According to r2SCAN with half a core hole, the mean spectrum of 8 random O atoms in amorphous InGaZnO₄ generated with a cooling rate of 270 K/ps (defect-free, quenched sample 4, 1 eV broadening, energy scale calibrated to ZnO's measured peak) (remark: not checked against measurements; a learned potential made the glass) has a maximum cross-section σ_max of the 1st of 2 O K-edge absorption peaks of 0.91 Mb and an O K-edge XAS peak cross-section (peak 2 of 2) of 0.92 Mb.